First-principles data

formula  space group  system  experiment  theory  remark  result
GaAl2As2Sb  Imm2  -  -  r²SCAN+D4  -  CBM effective mass 0.35 m0
Ta4VN5  P-6m2  -  -  SevenNet-l3i5 (machine-learned potential)  -  bulk elastic modulus 336 GPa
HfCu  Pmma  using the HfPd cell parameters  -  r2SCAN  -  theoretical energy gap 0.00 eV
KNaS<sub>2</sub>O<sub>5</sub>  P2<sub>1</sub>/m  -  -  PBEsol  -  mean atomic volume 18.1 A^3/atom
SrNiAgZn  R3m  -  -  PBEsol+DMFT  -  theoretical energy gap 0.00 eV
Sc3GaN4  Cmmm  -1.5% biaxial strain in the (010) plane  -  r2SCAN  -  unit-cell parameter a 6.140 angstrom; cell parameter along the b axis 9.123 angstrom; c lattice constant 3.095 angstrom; mass density 4.992 g/cm3; average nearest-neighbor distance 2.166 angstrom; smallest first-neighbour distance of gallium 2.127 angstrom
CsCl-type CoSi  -  -  -  MS0  -  net spin moment 0.47 μ_B/atom
RbLi₂As  Fm-3m  -  -  revPBE0  -  theoretical energy gap 2.67 eV
CdHgSTe  Cm  sheared by +3.6% between the [010] and [001] axes  -  PBEsol  without LO-TO splitting  highest phonon wavenumber at q = 0 (without LO–TO splitting) 274 1/cm
Na<sub>4</sub>Se<sub>3</sub>S  P3m1  -  -  r2SCAN  -  mean atomic volume 24.4 A^3/atom
PSeCl  P3m1  -  -  r²SCAN+D4  -  orientationally averaged effective hole mass (harmonic average) 0.773 m0
Au<sub>3</sub>AlGa<sub>2</sub>O<sub>6</sub>  C2/m  -  -  PBEsol  -  mass density 10.13 g/cm3; average nearest-neighbor distance 1.977 angstrom; unit-cell parameter a 5.136 angstrom; cell parameter along the b axis 8.895 angstrom; c lattice constant 6.358 angstrom; conventional unit cell angle β 105.6 degrees
RhCu<sub>3</sub>  P-6m2  -  -  r²SCAN+SOC  -  ΔH<sub>f</sub> 0.05 eV atom⁻¹
CoIr<sub>2</sub>NiSi<sub>2</sub>  I-4  -  -  PET-OMat-S (machine-learned potential)  -  ΔH<sub>f</sub> -0.40 eV atom⁻¹
Sr2CuO2Cl  R-3m  -  -  PBEsol  -  CBM effective mass 0.63 m0
Fe<sub>4</sub>Ni<sub>5</sub>  I4/mmm  -  -  HSE06  doubtful: it relaxed to a cell whose proportions differ from the given one's by over 8%  mean atomic volume 11.7 A^3/atom
Li4AuCl3  Pm-3m  -  -  PBEsol  -  ΔH<sub>f</sub> -1.37 eV atom⁻¹
SrMg3S4  P4/mmm  -  -  PBEsol  -  mean atomic volume 20.1 A^3/atom
Fe4PdPt3  I4/mmm  -  -  r2SCAN  -  net spin moment 1.78 μ_B/atom
Sr<sub>3</sub>Ca<sub>3</sub>SiS<sub>8</sub>  R-3m  -  -  PBEsol  -  mean atomic volume 24.8 A^3/atom
Ga<sub>2</sub>Al<sub>2</sub>PSbAs<sub>2</sub>  Fmm2  -  -  HSE06  -  ΔH<sub>f</sub> -0.47 eV atom⁻¹
Li2SnGeSe2S2  Cm  -  -  DSH  -  theoretical energy gap 2.72 eV
Ba3FeBi2O9  P-3m1  +4.5% shear strain between [11-20] and [1-100]  -  r2SCAN  -  net spin moment 0.30 μ_B/atom
Mg<sub>2</sub>CoZn<sub>2</sub>Cu  C2/m  -  -  optB86b-vdW  -  DOS near E<sub>F</sub> (about ±0.4 eV) 0.476 states/eV per atom; E<sub>mix</sub> (ref. Mg<sub>2</sub>CoZn<sub>3</sub> and Mg<sub>2</sub>CoCu<sub>3</sub>, both R-3m) -26.62 meV atom⁻¹
Rb<sub>2</sub>MgCdF<sub>6</sub>  Fm-3m  -  -  mBEEF  -  mean atomic volume 15.6 A^3/atom
SbSeCl  C2/m  -  -  HISS+SOC  -  theoretical E<sub>g</sub>^dir 2.187 eV
Y2S2BrI  Pmm2  on the lattice of Sc2S2BrI  -  r²SCAN0  -  theoretical energy gap 3.82 eV
Pt2RhAl  P4/mmm  -  -  r²SCAN+rVV10  -  mean atomic volume 14.2 A^3/atom
KAgH3  I4/mmm  -  -  PBEsol  -  unit-cell parameter a 5.463 angstrom; c lattice constant 8.444 angstrom; mass density 3.953 g/cm3; average nearest-neighbor distance 1.945 angstrom
TiAg  Pmma  -2.4% (010) biaxial strain  -  HSE06  -  DOS near E<sub>F</sub> (about ±0.2 eV) 0.541 states/eV per atom; spin polarization near the Fermi level -12.19 %; largest single-site spin moment (m<sub>max</sub>) 1.250 μ_B; average in-plane normal stress (+ tensile, − compressive) -4.401 GPa
Li<sub>2</sub>PtO<sub>3</sub>  C2/m  -  -  SevenNet-l3i5 (machine-learned potential)  -  mean atomic volume 9.7 A^3/atom
rutile-type RuO<sub>2</sub>  -  -2.25% (001) biaxial strain  unstrained RuO2 (tetragonal, P42/mnm): a = 4.51, c = 3.11 Å, density = 6970 kg/m³ (298 K)  r2SCAN  -  unit-cell parameter a 4.380 angstrom; c lattice constant 3.157 angstrom; mass density 7.299 g/cm3; average nearest-neighbor distance 1.905 angstrom; smallest first-neighbour distance of ruthenium 1.905 angstrom; distance from ruthenium to the furthest atom in its first coordination sphere 1.978 angstrom